First-principles data

monoclinic Cs<sub>2</sub>Au<sub>2</sub>CdP<sub>2</sub> (C2/m) by r²SCANh -> electronic permittivity 4.74, lowest optical vibration at Γ 45 cm⁻¹, highest vibration at Γ, with the longitudinal shift 364 cm⁻¹
rhombohedral MgSb<sub>2</sub>Te<sub>4</sub> (R-3m) by r²SCAN+rVV10 -> shear modulus 20 GPa, Young's modulus 49 GPa
orthorhombic Sm<sub>12</sub>Ni<sub>27</sub>Sb<sub>20</sub> (Pmm2) by r²SCAN+rVV10 -> energy of formation -0.68 eV/atom
ScRuGe (P-62m) by r2SCAN -> computed band gap 0.00 eV